Calculated properties

Calculations on a freestanding sheet of InGaS₂ (R3m) (number of layers: 2) with PBE+D3(BJ) (remark: doubtful) yield an electron affinity of 4.84 eV.
With HSE06, we obtain for the (110) face of SnGeTe₂ (P4/mmm) (t_film = 12.2 Å) an electron affinity of 3.64 eV.
With LDA, we obtain for the (110) face of zinc blende AlP (t_film = 5.8 Å) an electron affinity of 5.31 eV.
Calculations on the (010) face of In₂GaP₃ (Imm2) (t_film = 18.2 Å) with PBEsol yield an electron affinity of 4.05 eV.
Calculations on a freestanding sheet of 3R-WS₂ (number of layers: 5) with PBE+D3(BJ) (remark: doubtful) yield an electron affinity of 3.90 eV.
With rev-vdW-DF2, we obtain for a freestanding sheet of WSeTe (Imm2) (number of layers: 2) an electron affinity of 3.89 eV.
Calculations on the (11-20) face of CuPt-ordered InGaSb₂ (R3m) (t_film = 4.4 Å) with PBEsol yield an electron affinity of 3.59 eV.
Calculations on a freestanding sheet of Zr₃HfSe₈ (Pmm2) (number of layers: 2) with LDA (remark: doubtful) yield an electron affinity of 5.28 eV.